DFT results

fluorinated anatase TiO2(101), with 5.2 terminal F and 5.2 bridging F per nm², after replacing 2.6 O per nm² by 2 F each, 1.16 nm² cell
functional: r2SCAN+rVV10
remark: a rebuilt layer, which a real surface needn't reach; from a provisional projection
average ICOHP of intact back bonds to F and O before modification, for surface Ti that bonds to 1 added F: -3.94 eV
modified-surface average ICOHP of uncleaved back bonds to fluorine and oxygen, for surface titanium bound to 1 of the introduced fluorine atoms: -4.42 eV

α-cristobalite SiO<sub>2</sub>(101) slab bearing 4.9 single silanols (≡Si-OH) per square nanometer of surface, band of the Si-O stretch of OH bonded to Si and Zr (one mode per cell) at the reacting site before the step Zr-O-H* + HfCl4 → Zr-O-HfCl3* + HCl (earlier: ZrCl4 binds at O-H and loses Cl as HCl, then H2O replaces the grafted group's Cl with OH, releasing HCl (three times)), 1.6 nm² cell
functional: r2SCAN+rVV10
remark: not checked against measurements
infrared intensity I<sub>⊥</sub> (per cell, field perpendicular to the surface plane): 19 km/mol